DFT results

* bare Mo(110), MoCl5 adsorbed on a full inhibitor layer of diethyl disulfide (bound by Et2S2 → 2 C2H5S*; 2.6 per nm²), 1.54 nm² cell: transition-state theory on r²SCAN+rVV10 (remark: not checked against measurements; the adsorbed precursor is ionized, so this holds only at about one per cell; with estimated vibrations) kB T² d ln k_des/dT for molecular desorption at 400 °C 2.33 eV, log10 of the desorption prefactor of the molecularly adsorbed species in s⁻¹ at 400 °C 16.8, log10 of the rate coefficient for molecular desorption in s⁻¹ at 250 °C -5.6, log10 of the rate coefficient for molecular desorption in s⁻¹ at 400 °C -0.6, log10 of the rate coefficient for molecular desorption in s⁻¹ at 550 °C 2.6
* *CH3C(CH)O → *CH3CCH + *O on CoSi2(111) (Si-terminated): harmonic transition-state theory on rev-vdW-DF2 (remark: this method missed its lab check on barriers) log10 of the forward rate coefficient in s⁻¹ at 200 °C -0.9, log10 of the forward rate coefficient in s⁻¹ at 300 °C 1.5, log10 of the forward rate coefficient in s⁻¹ at 400 °C 3.1, lg(k_rev/s⁻¹) at 300 °C, site-normalised, unit coverages 2.8
* gaseous LaCl3(PH3), name: trichloro(phosphine)lanthanum: ωB97M-V//ωB97X-D3(BJ) lanthanum 5d content of the orbital containing the added electron in the relaxed negative ion 49 %, lanthanum 6s content of the orbital containing the added electron in the relaxed negative ion 28 %, hydrogen 1s content of the orbital containing the added electron in the relaxed negative ion 4 %, excess-electron MO fraction outside the free atoms' occupied AO shells (optimized anion) 14 %, rms radius of the anion orbital holding the extra electron after geometry relaxation 2.4 Å
* Al2O3-covered Si(001), model's 8 O atoms bonded to four Al in the amorphous Al2O3 in a stack: PBEsol on HSE06 geometries (remark: atoms' shifts narrowly missed their lab check; one small model of the interface) mean O 1s chemical shift (initial state) from the average binding energy in the bulk-like region of the amorphous Al2O3 0.19 eV, lowest value of the initial-state O 1s core-level shift (CLS) with the mean line inside the a-Al2O3 layer taken as zero -0.42 eV, upper end of the range of initial-state O 1s binding-energy shifts from the average line inside the a-Al2O3 1.12 eV
* fcc Ir asymmetric Σ75 grain boundary (3 -4 0)/(2 -11 10) (52.2°) with interstitial C, site ranked 2 of 160 by stability with a machine-learned interatomic potential (1 = most stable), 0.9 solute atoms/nm²: LAK + Landauer transport (remark: the same calculation in r2SCAN missed its lab check on pure metals' clean boundaries) additional specific resistance due to the solute 0.018 fΩ m², ASR (area-specific resistance) 0.634 fΩ m², electron reflection coefficient R (mean), (3 -4 0) side incidence 56.1 %, electron reflection coefficient R (mean), (2 -11 10) side incidence 55.4 %, conductance per area from the Landauer formula 0.8801 ×10¹⁵ S/m²
* amorphous HfO2/amorphous InGaZn4O7 heterostructure, O atom (bonded to 1 H at 0.97 Å, 1 Zn at 1.99 Å and 2 Hf at 2.23 to 2.75 Å; bonded to the added H; 0.1 Å into the amorphous InGaZn4O7 from the interface) at an O vacancy with added 2 H (charge +2; 0.1 Å into the amorphous InGaZn4O7 from the interface) in a stack: PBEsol ΔSCF on HSE06 geometries (remark: atoms' shifts narrowly missed their lab check; one small model of the interface; includes a wider rearrangement of the stack) O 1s CLS vs. the same atom with the defect absent 2.04 eV, ΔEB^initial(O 1s) vs. the same atom without the defect 1.36 eV, screening part of the defect-induced O 1s core-level shift (same atom, with vs. without the defect) 0.68 eV
* t-KNbO3(001) (space group P4mm) between Ru-terminated RuAl(001) electrodes in short circuit, tFE = 17 cation layers, NbO2-terminated, RuAl (CsCl type) strained to the FE lattice, sharp interfaces, single domain: r²SCAN+rVV10 (remark: not checked against measurements) mean bulk cation–anion polar displacement along the out-of-plane direction 0.14 Å
* the gas-phase ion-pair formation e⁻ + ScCl3(CO) → ScCl3⁻ + CO⁺ + e⁻: r²SCAN-D4//ωB97X-D3(BJ) (remark: not checked against measurements) minimum energy thermochemically required for the reaction at 0 K 12.71 eV
* gas-phase protonolysis TS for MoO2Br2 + HCOOH → MoO2(HCOO)Br + HBr, reaction path with spin multiplicity 1: ωB97X-D3(BJ) r(Mo–Br) for the bond being broken 2.97 Å, Mayer bond order (MBO) of the Mo–Br bond being broken 0.38, r(H–O) for the bond being broken 1.57 Å, Mayer bond order (MBO) of the H–O bond being broken 0.15, Mo-O distance (forming bond) 1.97 Å, Mo–O Mayer bond order (forming bond) 0.59
* gas-phase reaction e + ReO2Cl3 → ReOCl3 + O⁺ + 2e: r²SCAN-D4//ωB97X-D3(BJ) (remark: not checked against measurements) minimum energy thermochemically required for the reaction at 0 K 18.62 eV
* clean Ru(0001), HfI4 adsorbed on a full inhibitor layer of butanal (bound by butanal → C4H7O* + ½ H2; 3.8 per nm²), simulation cell cross-section 1.57 nm²: transition-state theory on rev-vdW-DF2//r²SCAN+rVV10 (remark: not checked against measurements; it binds more strongly between the inhibitors; with estimated vibrations) log10 of the rate coefficient for molecular desorption in s⁻¹ at 150 °C 12.7
* dimer-reconstructed Si(100)-(2×1) surface with each dimer atom capped by one H, etch step (*Si)2SiF2 + F(g) → (*Si)SiF3 + *Si• (F• breaking the Si-Si back bond; once the site has reacted with 1 HF), 1.18 nm^2 surface supercell: r²SCAN+rVV10 (remark: the path was followed in a higher electronic state) product-state length of the new Si-F bond 1.59 Å